Within r²SCAN + Boltzmann transport, CsCl-type ScCu (remark: this method missed its lab check) is found to have an electron mean free path at 295 K, ρλ/ρ_ph of 4.12 nm and a current-weighted electron MFP at 295 K of 4.25 nm.
Within CCSD(T)//ωB97X-D3(BJ), gaseous CH2NH2 (name: aminomethyl radical) (remark: the ion is at best metastable) is found to have an adiabatic electron affinity EA_ad of -0.50 eV.